Calculated properties

Compound & Space group & Method & Remark & Average DOS within approximately ±0.4 eV of the Fermi level [states/eV per atom] \\
\hline
Ru$_{3}$RhAl$_{4}$ & No. 229 & r2SCAN & doubtful & 0.597 \\